DFT results

## Dy$_{2}$Te$_{5}$O$_{13}$ (P$\bar{1}$)
r2SCAN+rVV10 results
bulk modulus: 48 GPa

## rubidium carbodiimide (Rb$_{2}$CN$_{2}$) (C2/m)
the study of doping limits (r2SCAN, against HSE06's band edges) results
n-type doping limit below the conduction-band bottom: 0.82 eV
p-type doping limit above the valence-band top: 1.31 eV
higher doping limit: 1.31 eV

## L10 silver antimony telluride
r2SCAN+rVV10 results
formation energy: 0.0 eV/atom
expt.: AgSbTe2 (Fm-3m): formation enthalpy -44.5 kJ/mol (298 K, EMF)

## MnCu3 (Pm-3m)
r²SCAN results
density: 8.23 g/cm³
energy above competing phases: 51 meV/atom
cohesive energy: 3.72 eV/atom
states at Fermi level: 0.45 per eV per atom